Calculated properties

Calculations on V_O near the a-Al2O3/a-InGaZnO4 interface (d = 2.5 Å from interface 2 into a-InGaZnO4, first shell 1 Ga / 2 In / 1 Zn) with TASK (remark: one site in one model; a metastable level in HSE06; the glass itself may hold the carrier; a nearby site is lower; a lower state of another sort isn't counted; not converged with the cell's size; the same calculation in HSE06 missed its lab check) yield a trap energy E_T − E_V for the +1/0 transition, with respect to the a-InGaZnO4 valence band of 0.82 eV.
With HISS, we obtain for H_i near the a-SiO2/a-InGaZnO4 interface (within amorphous InGaZnO4, 3.5 Å off interface 1, attached to 1 O in charge state q = +1, to 1 Ga in charge state q = -1) (remark: one site in one model; one charge is only metastable; the glass itself may hold the carrier; its depth differs with its charge; the same calculation in HSE06 missed its lab check) a trap energy E_T − E_V for the +1/-1 transition, with respect to the a-InGaZnO4 valence band of 4.24 eV.
Calculations on V_O near the a-HfO2/a-InGaZnO4 interface (d = 6.5 Å from interface 2 into a-InGaZnO4, first shell 1 Ga / 1 In / 1 Zn) with TASK (remark: one site in one model; a metastable level in HSE06; the glass itself may hold the carrier; the same calculation in HSE06 missed its lab check) yield a trap energy E_T − E_V for the +1/0 transition, with respect to the a-InGaZnO4 valence band of 0.73 eV.